Calculated properties

Pb2InNbO6 in Imm2
functional: DFT-r2SCAN
electronic dielectric permittivity ε_el (r2SCAN meta-GGA): 5.32

RhSn3PO4 in R3
functional: r2SCAN+rVV10
magnetic moment per atom: 0.0 μB/atom